Calculated properties

r²SCAN+rVV10 gives ordered Ga₀.₂Al₀.₈As in I-4 a mass per unit volume of 4.04 g cm⁻³, an E_hull (compound itself excluded from the hull) of 2 meV/atom and an atomisation energy per atom of 3.90 eV per atom.

r²SCANh gives LiTiOF3 in Pc an electronic dielectric constant of 2.98, a lowest zone-centre optical mode frequency of 135 cm⁻¹ and a maximum phonon frequency ω_max at Γ (with NAC) of 965 cm⁻¹.

r²SCAN+rVV10 gives Sc₃Si₂B₄ in P-62m an average volume per atom of 12.0 Å3/atom.

r2SCAN gives the (201) facet of TiPdPb in P-4 (remark: may be polar) an E_surf of 1.31 J m-2.

r²SCAN+rVV10 gives CuAuAsP3 in P-1 a bulk elastic modulus of 81 GPa.

HSE06+D3 gives BaGaSiH in R3m a total magnetic moment per atom of 0.00 μ_B/atom.

r2SCAN gives Ni₂AsSe in P-6m2 a bulk elastic modulus of 134 GPa.

r2SCAN predicts that CdIn2GeN4 in Cmc21 has a mass per unit volume of 6.81 g cm⁻³, an E_hull (compound itself excluded from the hull) of 35 meV/atom and an atomisation energy per atom of 3.68 eV per atom.